DFT results

Q: What does ωB97M-V without VV10//ωB97X-D3(BJ) give for gaseous Mo(NtBu)2(NMe2)2 (name: bis(tert-butylimido)bis(dimethylamido)molybdenum)?
A: The dipole moment is 0.42 D.

Q: What does r2SCAN+rVV10 give for the reaction O-H* + Ru(PhEt)(Et-chd) → O-Ru(Et-chd)(PhEt·H)* (Ru(PhEt)(Et-chd) = (1-ethyl-1,4-cyclohexadiene)(ethylbenzene)ruthenium) on Cu₂O(100) with bridging OH at an areal density of 5.6/nm², standing in for copper's native oxide (1.43 nm² cell)?
A: The Bader charge of the reacting O atom at the transition state is -1.10 e, the Bader charge of the reacting H atom at the transition state is 0.37 e, the Bader charge of the reacting Ru atom at the transition state is 0.80 e and the Bader charge of the reacting C atom at the transition state is -0.14 e.

Q: What does HSE06 on r2SCAN+rVV10 geometries give for a parallel two-layer stack with HfS₂ (AbC) below and PtSe₂ (AbC) above (sites lettered from the bottom, anions in capitals, strained to a common lattice) (remark: not checked against measurements)?
A: The calculated band gap is 1.05 eV.

Q: What does RPBE on r2SCAN geometries give for interstitially incorporated Na in amorphous Ru₃₇Ta₃₇N₂₆ (relaxed from the largest voids, mean over sites) (remark: not checked against measurements; a learned potential made the glass)?
A: The solution energy (against bulk Na) is 1.58 eV.

Task: estimate the HSE06 on r2SCAN geometries result for a Zn atom (bonded to 3 O; to 4 O without the defect; 2.58 Å from the defect) at an O vacancy holding two H (charge +2; as one H on metal and a hydroxyl; the missing O was bonded to 2 In and 1 Zn; nearest metals In at 2.1 Å, In at 2.1 Å, Zn at 2.6 Å, Zn at 3.6 Å and Zn at 3.6 Å) in low-density non-crystalline InGaZnO₄ (mass density 5.53 g/cm³) (remark: such values missed their lab check; a learned potential made the glass).
Answer: quadrupole coupling C_Q of ⁶⁷Zn 53.9 MHz

Task: estimate the HSE06+rVV10 on r2SCAN+rVV10 geometries result for single V adatom on a free-standing pristine 1T-PtSe₂ monolayer (where it lands, in a periodic sheet of 48 atoms).
Answer: highest filled level relative to the vacuum (on the atom's side) -5.16 eV and lowest empty level relative to the vacuum (on the atom's side) -4.13 eV

Q: What does r2SCAN give for silicon (Fd3̄m) (under a constant hydrostatic pressure of 8 GPa, in tension along [100], other stresses relaxed, stress and strain counted from the hydrostatic state)?
A: The transverse strain (perpendicular to the load and to [010], at 15% tensile strain) is -3.8 %, the transverse strain (perpendicular to the load and to [010], at 17.5% tensile strain) is -4.3 % and the transverse strain (perpendicular to the load and to [010], at 20% tensile strain) is -4.7 %.

Q: What does LDA on r2SCAN+rVV10 geometries give for Al_Hf–V_O pair at the 180° (100) DW in polar o-phase Hf₀.₅Zr₀.₅O₂ (Pca2_1) (with the tetragonal pattern kept and the polar layers in register, cations ordered in planes that alternate along c, charge +1, defect at (0, 0, 0) and (0.25, -0.25, -0.25) of the non-polar parent's cell, 3-fold O site, one defect per 51 Å² of wall, wall moving with oxygen staying in its cation tetrahedron) (remark: not checked against measurements; the wall slides freely from some places; the fixed cell favours places midway through a step; depends on the cell's width; uncorrected for its images' field, which can attract the wall)?
A: The highest overall climb for the wall to pass the defect (easier direction) is 0.767 eV and the highest overall climb for the wall to pass the defect (harder direction) is 1.099 eV.